Simulation summary

Task: estimate the SG4 result for Al$_2$GaY$_6$Zn$_3$ (Immm, #71).
Answer: heat of formation -0.4 eV atom⁻¹

Task: estimate the Tersoff (force field) result for Ge$_3$Si$_5$ (R3m, #160) (+1.6% uniaxial strain along [0001]).
Answer: lowest zone-center optical phonon frequency (negative if imaginary) 80.23 cm^-1